Formula	Space group	Case	Theory	Remark	Result
cubic perovskite CsEuF3	-	-	HSE06	-	density of states within about 0.4 eV of the Fermi level 0.001 states/eV per atom; largest spin moment on one atom 6.835 μB
BaMgAgGa	R3m, rhombohedral	(11-20) slab, film thickness 7.0 Å	PBEsol	-	density of states within about 0.2 eV of the Fermi level 0.802 states/eV per atom
Mn5ZnGa2	I4/mmm, tetragonal	(100) slab, film thickness 7.5 Å	PBEsol	doubtful: the cells may be in different spin or electronic states, so their differences needn't come from the stated change	surface energy 2.2 J/m2
SrCu2O3	Cmmm	-	r2SCAN+SOC	-	density of states within about 0.4 eV of the Fermi level 0.300 states/eV per atom
chalcopyrite copper aluminum ditelluride	-	Ta-on-Al substitution (Ta_Al), sublattice concentration 1/8	r2SCAN	-	substitution energy 2.4 eV
Tl2CdGeSe4	I-42m, tetragonal	-	r2SCAN+rVV10	-	energy of formation -0.5 eV/atom
Ti3Fe4Ga	P4/mmm	(110) surface, 4.1 Å film	PBEsol	doubtful	work function 4.3 eV
AgS2TaO7	Cmcm, orthorhombic	-	r2SCAN+D3(BJ)	doubtful	mean electron mass 2.10 m_e